Computed values

gallium mononitride (F-43m), laterally shifted antiphase boundary on (110)
functional: DFT-r2SCAN
remark: not checked against measurements
fault energy: 1298 mJ/m²

BN (F-43m), coherent twin boundary on (111), a rotation twin, under 3% tensile strain along the plane's normal, counting the work against that constant stress
functional: HSE06 on r2SCAN geometries
remark: not checked against measurements
fault energy: 48.1 mJ/m²

ZnTe (F-43m), antiphase boundary on (110), after sliding sideways from the ideal structure
functional: HSE06 on r2SCAN geometries
remark: not checked against measurements
fault energy: 1243 mJ/m²

aluminium nitride (P63mc), (0001) intrinsic stacking fault with ...ABABCACA... stacking, with 10×10²⁰ free holes per cm³
functional: DFT-r2SCAN
remark: not checked against measurements
fault energy: 209 mJ/m²

zinc monoxide (P63mc), (0001) intrinsic stacking fault with ...ABABCACA... stacking, with 2×10²⁰ free holes per cm³
functional: HSE06 on r2SCAN geometries
remark: not checked against measurements
fault energy: 81.2 mJ/m²

zinc monosulfide (F-43m), APB on (110), after sliding sideways from the ideal structure, under 2% tensile biaxial strain in the plane
functional: DFT-r2SCAN
remark: not checked against measurements
fault energy: 2406 mJ/m²

titanium (P63/mmc), (0001) I1 intrinsic stacking fault, under 3% compressive strain along the plane's normal, counting the work against that constant stress
functional: PBEsol on r2SCAN geometries
remark: not checked against measurements
fault energy: 204 mJ/m²

the I2 stacking fault on (0001) in a random wurtzite Al0.75Sc0.25N alloy, without segregation
functional: HSE06 on r2SCAN geometries
remark: the same calculation in r2SCAN missed its lab check
fault energy: 439 mJ/m²